First-principles data

crystal, symmetry, system, functional, remark, result, experiment
ordered GaTe₀.₂₅Se₀.₇₅, "Pmn2₁, #31", "neutral vacancy on the selenium sublattice (V_Se) (site 1 of 3), supercell size: 32 atoms, reference: pure elements", rVV10, -, formation energy 2.69 eV, -
Rh₃NiZn₄, "P4/mmm, #123", -, HISS, -, elastic constant C33 266.2 GPa; elastic constant C44 109.0 GPa; Poisson's ratio from the Hill-averaged bulk and shear moduli 0.298, -
Ca₅NbN₄F₂, "Amm2, #38", "substitutional bismuth on the niobium site (Bi_Nb), 1 out of 4", DFT-PBEsol, doubtful: the cell isn't fully relaxed, substitution energy 4.82 eV, -
Pd2Ag7, P-31m, "(10-10) surface, 12.8 Å film", GAM, -, work function Φ 4.25 eV, -
ZnSiO3, Ibam, -, MACE-MPA-0 (machine-learned potential), -, formation energy -2.40 eV/atom, ZnSiO3 (phase not stated): formation enthalpy = -294.6 kcal/mol (298 K)
ordered CoGa₀.₅Al₀.₅, "Fm3̄m, #225", "(110) slab, film thickness 10.0 Å", DFT (r2SCAN), doubtful: it includes the strain energy of another functional's geometry, surface formation energy 2.05 J/m2, -
Mn3FeB3C, Pm, -, MACE-MPA-0 (machine-learned potential), -, arithmetic mean of the Voigt and Reuss shear moduli 155.3 GPa; isotropic Young's modulus in the Voigt–Reuss–Hill (VRH) scheme 380.5 GPa; highest Gamma-point phonon wavenumber of the calculated cell 717.2 cm⁻¹; Poisson's ratio from the Hill-averaged bulk and shear moduli 0.225; longitudinal wave speed cL in a polycrystal 7.784 km s⁻¹; transverse wave speed cT in a polycrystalline solid 4.638 km s⁻¹, -
KInO₂, "R3̄m, #166", "substitutional zinc on the indium site (Zn_In), 1 out of 7", DFT-PBEsol, -, substitution energy 2.63 eV, -
ZrTaAlC, "P6₃mc, #186", -, WC, -, "near-Fermi-level density of states (DOS, window half-width ≈ 0.4 eV) 0.330 states/eV per atom", -
IrAg₂CuAl₄, "P3m1, #156", "(112̄0) slab, film thickness 6.3 Å", DFT-PBEsol, "doubtful: the cells may differ in a second way, such as a distortion that only some of them made, so their differences needn't come from the stated change", "near-Fermi-level density of states (DOS, window half-width ≈ 0.2 eV) 0.477 states/eV per atom", -
Hf₂TaS₃Te₃, "Cm, #8", "two-dimensional (2D) nanosheet, N = 2 layers", r2SCAN+D3(BJ), -, "near-Fermi-level density of states (DOS, window half-width ≈ 0.2 eV) 0.402 states/eV per atom", -
Na₂AgAsS₄, "I4̄, #82", -, TASK, -, computed widest band gap in the vicinity of the Fermi level 1.840 eV; computed highest occupied to lowest unoccupied eigenvalue gap 1.840 eV, -